DFT results

monoclinic ZrO2, Ir_Zr center, charge +2, spin 3/2, about C1 symmetry, nucleus: Ir with 6 O at 1.87 to 2.01 Å, part of the defect and with the most spin; DD-PBE0 on HSE06 geometries (remark: transition-metal guests' couplings missed their lab check; the orbital term is left out, and may be large; the isotropic part lacks core polarization); anisotropic ¹⁹³Ir hyperfine constant b (A∥ = a + 2b): 1.20 MHz
InGaZnO4 [P2/m, #10], Ir_Ga center, Ga and Zn ordered in rows, charge 0, spin 1, about Cs symmetry, nucleus: Ir with 5 O at 2.02 to 2.10 Å, part of the defect and with the most spin; HSE06 (remark: transition-metal guests' couplings missed their lab check; the orbital term is left out, and may be large; the isotropic part lacks core polarization; in a test radical the isotropic part was over 25% off the all-electron value); anisotropic ¹⁹³Ir hyperfine constant b (A∥ = a + 2b): -22.1 MHz